Calculated properties

DFT-LDA gives C4HfV3 (C2/m) (on the lattice of HfTi3C4) a mean density of states in a window of roughly ±0.2 eV centred on EF of 0.567 states/eV per atom.
rVV10 gives O8ScTa2Y (P2) (+2% uniaxial strain along [010], other dimensions held) (remark: doubtful: it includes the strain energy of another functional's geometry) a strain energy of -6.060 meV per atom.
GGA-PBEsol gives Al2Mg3O6 (R3m) (-0.8% biaxial strain in the (0001) plane) a volume of 10.4 A^3/atom.
PET-OMat-S (machine-learned potential) predicts that HfZrNi6 (P-6m2) (+3% uniaxial strain along [11-20]) has a volume of 13.1 A^3/atom.
GGA-PBE predicts that S6Sn3Te2Zr (Cm) has a lattice parameter a of 13.17 Å, a lattice parameter b of 8.129 Å, a cell parameter along the c axis of 7.313 Å, a ρ of 4.505 g/cm³, an avg. NN distance rNN of 2.639 Å and a ∠(a, c) of the conventional cell of 122.6 degrees.
rev-vdW-DF2 predicts that MoSeTe (P-6m2) has a volume of 22.8 A^3/atom.
GGA-PBE predicts that Ag3Ni3Sn2 (P-4m2) (-3% biaxial strain in the (110) plane, other dimensions held) has a mean density of states in a window of roughly ±0.2 eV centred on EF of 0.488 states/eV per atom.
PBE+D3(BJ) gives tetragonal BiIO a lattice parameter a of 4.005 Å, a cell parameter along the c axis of 9.129 Å, a ρ of 7.981 g/cm³ and an avg. NN distance rNN of 2.694 Å. When it is measured, a = 4.02, c = 9.16 Å (E0_1 type) and the density is 7.922 g/cm³ (tetragonal, 298 K).